DFT results

Q: What does LDA give for Ba3PbSn4O12 in P4mm?
A: The net moment is 0.00 μB/atom.

Q: What does vdW-DF-cx give for NbSiSb in P4/nmm?
A: The net moment is 0.00 μB/atom.

Task: estimate the r2SCAN result for the (101) L10 CoPt surface in P4/mmm.
Answer: work function 5.06 eV

Task: estimate the r2SCAN+DMFT at 600 K result for Gd2VO2Se2 in R-3m (double counting: following, kelvin: 600).
Answer: magnetic ions' share of the states at the poorer edge of the gap by DMFT, taken as 0 if there is no gap or a wide band sets it 51 %